Calculated properties

| Formula | Symmetry | Case | Functional | Remark | Result |
|---|---|---|---|---|---|
| Au₂AgPd₇Sn₂ | #8 | - | PBEsol | - | density 12.82 g/cm3; mean nearest-neighbor separation 2.761 angstrom; a 6.016 angstrom; lattice constant b 9.066 angstrom; cell length c 7.206 angstrom; angle β between the conventional lattice vectors a and c 102.0 deg |
| Ti₂Bi (100) | #139 | 6.1 Å thick | r²SCAN | - | γ_surf 1.38 J/m2 |
| Ta3Nb4 | I4/mmm | (110) surface, 9.3 Å film | r²SCAN+SOC | doubtful: it includes the strain energy of another functional's geometry | γ_surf 2.35 J/m2 |
| Cr4Al | - | (110) film, about 9 Å thick ({310} on the underlying cubic axes), with Mn for the outermost Cr | SOGGA | doubtful | density of states within about 0.2 eV of the Fermi energy 0.816 states/eV per atom; spin polarization ratio near the Fermi energy 4.93 %; maximum atom-resolved spin moment 3.176 μB |
| BaPdTe | - | slab cut parallel to the (110) plane, film thickness ~11 Å, plane indexed on the ordered lattice, Sr replacing the outermost Ba atoms | HSE06 | - | EA 2.88 eV |
| SrAuCuGe₂ (100) | #119 | 6.5 Å thick | r²SCAN+SOC | - | density of states within about 0.2 eV of the Fermi energy 0.460 states/eV per atom |
| Zr₂TiPdTe₈ | #6 | 2D sheet, 1 monolayer | optB88-vdW | doubtful: it includes the strain energy of another functional's geometry | heat of formation -0.57 eV per atom |
| Pt₄Pd₅Ge₄ | #87 | - | PET-OMat-S (machine-learned potential) | - | volume 15.7 A^3/atom |